| formula | space group | system | theory | coefficient of linear thermal expansion (CLTE) at 300 K from MD simulations using a universal machine-learning potential [10⁻⁶/K] |
|---|---|---|---|---|
| titanium tantalum carbide (TiTaC2) | I41/amd | temperature: 1600 | PET-MAD, by classical dynamics at 300 K | 9.9 |
| barium scandium oxide (Ba2Sc2O5) | P4/mmm | temperature: 1200 | PET-MAD, by classical dynamics at 300 K | 13.0 |
| lutetium osmium gallium silicide (Lu6Os6Ga16Si) | Fm-3m | temperature: 1200 | PET-MAD, by classical dynamics at 300 K | 12.1 |
| C40 NbSi2 | - | temperature: 1600 | PET-MAD, by classical dynamics at 300 K | 10.3 |
| nickel silicide (Ni3Si2) | Pnma | temperature: 1200 | PET-MAD, by classical dynamics at 300 K | 14.1 |
| magnesium iron oxide (Mg7Fe2O9) | Fm-3m | temperature: 1600 | PET-OMat, by classical dynamics at 300 K | 16.6 |
| ruthenium osmium silicide (RuOsSi2) | Fm-3m | temperature: 1600 | PET-MAD, by classical dynamics at 300 K | 10.6 |
| AlB2-type VB2 | - | temperature: 1600 | PET-MAD, by classical dynamics at 300 K | 11.1 |